DFT results

BaPt₂Sb in R-3m
functional: r2SCAN+rVV10
remark: metallic, and in good metals electrons carry most of the heat
B/G ratio: 2.79
speed of sound (longitudinal): 3.29 km s⁻¹
transverse sound velocity: 1.62 km s⁻¹
mean sound velocity vm: 1.82 km s⁻¹
TD: 185 K
lower limit of lattice thermal conductivity: 0.42 W m-1 K-1

MgGa₂SiN₄ in I-42m
functional: DFT (r2SCAN)
B/G ratio: 1.74
speed of sound (longitudinal): 8.54 km s⁻¹
transverse sound velocity: 4.87 km s⁻¹
mean sound velocity vm: 5.41 km s⁻¹
TD: 725 K
lower limit of lattice thermal conductivity: 2.1 W m-1 K-1

Sr₂PdAg in P2₁/m
functional: DFT (r2SCAN)
remark: metallic, and in good metals electrons carry most of the heat
B/G ratio: 2.04
speed of sound (longitudinal): 3.29 km s⁻¹
transverse sound velocity: 1.79 km s⁻¹
mean sound velocity vm: 2.00 km s⁻¹
TD: 193 K
lower limit of lattice thermal conductivity: 0.40 W m-1 K-1

BaAgIn₃ in I4mm
functional: DFT (r2SCAN)
remark: metallic, and in good metals electrons carry most of the heat
B/G ratio: 1.98
speed of sound (longitudinal): 3.32 km s⁻¹
transverse sound velocity: 1.82 km s⁻¹
mean sound velocity vm: 2.03 km s⁻¹
TD: 199 K
lower limit of lattice thermal conductivity: 0.42 W m-1 K-1

Fe3NiIr2 in Cmmm
functional: DFT (r2SCAN)
remark: metallic, and in good metals electrons carry most of the heat
B/G ratio: 2.09
speed of sound (longitudinal): 5.28 km s⁻¹
transverse sound velocity: 2.85 km s⁻¹
mean sound velocity vm: 3.18 km s⁻¹
TD: 407 K
lower limit of lattice thermal conductivity: 1.1 W m-1 K-1

Cs₂Al₂O(PO₄)₂ in P-1
functional: DFT (r2SCAN)
B/G ratio: 1.58
speed of sound (longitudinal): 4.11 km s⁻¹
transverse sound velocity: 2.41 km s⁻¹
mean sound velocity vm: 2.67 km s⁻¹
TD: 310 K
lower limit of lattice thermal conductivity: 0.76 W m-1 K-1

Mg₃RuO₆ in R-3
functional: DFT (r2SCAN)
remark: metallic, and in good metals electrons carry most of the heat
B/G ratio: 2.29
speed of sound (longitudinal): 7.34 km s⁻¹
transverse sound velocity: 3.86 km s⁻¹
mean sound velocity vm: 4.31 km s⁻¹
TD: 583 K
lower limit of lattice thermal conductivity: 1.7 W m-1 K-1

AuSc₆S₄ in Cmcm
functional: DFT (r2SCAN)
remark: metallic, and in good metals electrons carry most of the heat
B/G ratio: 1.85
speed of sound (longitudinal): 6.01 km s⁻¹
transverse sound velocity: 3.37 km s⁻¹
mean sound velocity vm: 3.75 km s⁻¹
TD: 419 K
lower limit of lattice thermal conductivity: 1.0 W m-1 K-1

Hf₂NiZn₃ in Pmm2
functional: DFT (r2SCAN)
remark: metallic, and in good metals electrons carry most of the heat
B/G ratio: 2.05
speed of sound (longitudinal): 4.44 km s⁻¹
transverse sound velocity: 2.41 km s⁻¹
mean sound velocity vm: 2.69 km s⁻¹
TD: 319 K
lower limit of lattice thermal conductivity: 0.81 W m-1 K-1

SrCu2In2 in C2/m
functional: DFT (r2SCAN)
remark: metallic, and in good metals electrons carry most of the heat
B/G ratio: 2.23
speed of sound (longitudinal): 3.56 km s⁻¹
transverse sound velocity: 1.88 km s⁻¹
mean sound velocity vm: 2.11 km s⁻¹
TD: 222 K
lower limit of lattice thermal conductivity: 0.51 W m-1 K-1

PbPdP₂O₇ in Pnma
functional: DFT (r2SCAN)
B/G ratio: 1.81
speed of sound (longitudinal): 3.96 km s⁻¹
transverse sound velocity: 2.23 km s⁻¹
mean sound velocity vm: 2.49 km s⁻¹
TD: 310 K
lower limit of lattice thermal conductivity: 0.82 W m-1 K-1

Ca₂LaMg in I4/mmm
functional: DFT (r2SCAN)
remark: metallic, and in good metals electrons carry most of the heat
B/G ratio: 1.50
speed of sound (longitudinal): 4.08 km s⁻¹
transverse sound velocity: 2.43 km s⁻¹
mean sound velocity vm: 2.69 km s⁻¹
TD: 240 K
lower limit of lattice thermal conductivity: 0.45 W m-1 K-1

MgZr₄Ru₅ in P4/mmm
functional: DFT (r2SCAN)
remark: metallic, and in good metals electrons carry most of the heat
B/G ratio: 2.06
speed of sound (longitudinal): 5.67 km s⁻¹
transverse sound velocity: 3.08 km s⁻¹
mean sound velocity vm: 3.43 km s⁻¹
TD: 398 K
lower limit of lattice thermal conductivity: 1.0 W m-1 K-1

FeGaGe in Fddd
functional: DFT (r2SCAN)
remark: metallic, and in good metals electrons carry most of the heat
B/G ratio: 1.47
speed of sound (longitudinal): 4.61 km s⁻¹
transverse sound velocity: 2.75 km s⁻¹
mean sound velocity vm: 3.05 km s⁻¹
TD: 371 K
lower limit of lattice thermal conductivity: 0.94 W m-1 K-1

Cs₄Ga₂Se₅ in P-1
functional: r2SCAN+rVV10
B/G ratio: 2.37
speed of sound (longitudinal): 2.35 km s⁻¹
transverse sound velocity: 1.22 km s⁻¹
mean sound velocity vm: 1.37 km s⁻¹
TD: 124 K
lower limit of lattice thermal conductivity: 0.25 W m-1 K-1

SbBO4 in I41/amd
functional: DFT (r2SCAN)
B/G ratio: 1.75
speed of sound (longitudinal): 8.40 km s⁻¹
transverse sound velocity: 4.79 km s⁻¹
mean sound velocity vm: 5.32 km s⁻¹
TD: 762 K
lower limit of lattice thermal conductivity: 2.3 W m-1 K-1

Ba₂MgAu in R3m
functional: r2SCAN+rVV10
remark: metallic, and in good metals electrons carry most of the heat
B/G ratio: 3.71
speed of sound (longitudinal): 2.07 km s⁻¹
transverse sound velocity: 0.92 km s⁻¹
mean sound velocity vm: 1.04 km s⁻¹
TD: 90 K
lower limit of lattice thermal conductivity: 0.18 W m-1 K-1

Y₆Zn₅Al in Cmmm
functional: DFT (r2SCAN)
remark: metallic, and in good metals electrons carry most of the heat
B/G ratio: 1.64
speed of sound (longitudinal): 4.69 km s⁻¹
transverse sound velocity: 2.72 km s⁻¹
mean sound velocity vm: 3.02 km s⁻¹
TD: 317 K
lower limit of lattice thermal conductivity: 0.70 W m-1 K-1

Sc₂NiGeSi in C2/m
functional: DFT (r2SCAN)
remark: metallic, and in good metals electrons carry most of the heat
B/G ratio: 1.66
speed of sound (longitudinal): 6.56 km s⁻¹
transverse sound velocity: 3.79 km s⁻¹
mean sound velocity vm: 4.21 km s⁻¹
TD: 493 K
lower limit of lattice thermal conductivity: 1.2 W m-1 K-1

C14H10ClN3S2 in P21
functional: r2SCAN+rVV10
B/G ratio: 2.54
speed of sound (longitudinal): 3.71 km s⁻¹
transverse sound velocity: 1.88 km s⁻¹
mean sound velocity vm: 2.11 km s⁻¹
TD: 282 K
lower limit of lattice thermal conductivity: 0.83 W m-1 K-1

WMo₃B₄ in Imm2
functional: DFT (r2SCAN)
remark: metallic, and in good metals electrons carry most of the heat
B/G ratio: 1.53
speed of sound (longitudinal): 7.76 km s⁻¹
transverse sound velocity: 4.59 km s⁻¹
mean sound velocity vm: 5.08 km s⁻¹
TD: 695 K
lower limit of lattice thermal conductivity: 2.0 W m-1 K-1

SrScGe in P4/nmm
functional: DFT (r2SCAN)
remark: metallic, and in good metals electrons carry most of the heat
B/G ratio: 1.38
speed of sound (longitudinal): 4.64 km s⁻¹
transverse sound velocity: 2.82 km s⁻¹
mean sound velocity vm: 3.11 km s⁻¹
TD: 307 K
lower limit of lattice thermal conductivity: 0.63 W m-1 K-1

V₄W₅Mo₂ in C2/m
functional: DFT (r2SCAN)
remark: metallic, and in good metals electrons carry most of the heat
B/G ratio: 2.66
speed of sound (longitudinal): 5.48 km s⁻¹
transverse sound velocity: 2.74 km s⁻¹
mean sound velocity vm: 3.08 km s⁻¹
TD: 372 K
lower limit of lattice thermal conductivity: 1.0 W m-1 K-1

Ba8InGe2 in C2/m
functional: DFT (r2SCAN)
remark: metallic, and in good metals electrons carry most of the heat
B/G ratio: 1.71
speed of sound (longitudinal): 2.52 km s⁻¹
transverse sound velocity: 1.44 km s⁻¹
mean sound velocity vm: 1.60 km s⁻¹
TD: 135 K
lower limit of lattice thermal conductivity: 0.24 W m-1 K-1